DFT results

According to r2SCAN shifted to the HSE06 gap, BaAg2TiS4 in I222, orthorhombic has a refractive index at long wavelengths of 2.61, an electronic permittivity of 6.80, a refractive index at 589 nm of 2.83, a birefringence at long wavelengths of 0.030, a birefringence at 589 nm of 0.369 and an onset of direct absorption at 1 per μm of 1.28 eV.

At the r2SCAN+rVV10 level, CoTiTe2 in Cmce, orthorhombic shows a quadrupole coupling size (Ti) of 27.5 MHz and a highest NQR line (Ti) of 5.89 MHz.

According to DFT-r2SCAN, Nb4AuSnC2 in P-6m2, hexagonal has a unscreened plasma energy of free electrons of 3.72 eV, a least unscreened plasma energy over polarisations of 1.52 eV, a lowest plasmon of 17.60 eV, a plasmonic quality −ε1/ε2 at 633 nm of 0.11, a sunlight absorbed by an opaque piece of 40 % and a daylight through a 10 nm film of 27 %.

At the DFT-r2SCAN level, Ti3Zn in Pmmn, orthorhombic shows a width of hyperbolic range of 0.00 eV and a mean interband ε2 from 800 to 2500 nm of 44.

According to r2SCAN+rVV10, C6H4Au2Cl6N2S2 in C2/c, monoclinic has a quadrupole coupling size (S) of 26.2 MHz and a highest NQR line (S) of 13.2 MHz.

At the DFT-r2SCAN level, PtCuZn3Sn2 in P6_3/mmc, hexagonal shows a colour CIELAB (L*) of 86, a colour CIELAB (a*) of 0.00, a colour CIELAB (b*) of 1 and a colour CIELAB (C*) of 1.

According to DFT-r2SCAN, Li3Mg2PdO6 in C2/m has a field gradient Vzz (Mg) of 0.31 ×10²¹ V/m², a field gradient's asymmetry (Mg) of 0.04, a quadrupole coupling size (Mg) of 1.51 MHz and a highest NQR line (Mg) of 0.453 MHz.

At the DFT-r2SCAN level, Cr6AlSi in Pm-3, cubic shows an electrons per atom (filled shells, Cr 3d) of 5.2, a band centre from the Fermi level (filled shells, Cr 3d) of -2.30 eV, an electrons per atom (filled shells, Al 3p) of 2.5, a band centre from the Fermi level (filled shells, Al 3p) of -3.29 eV, an electrons per atom (filled shells, Si 3p) of 3.0 and a band centre from the Fermi level (filled shells, Si 3p) of -4.20 eV.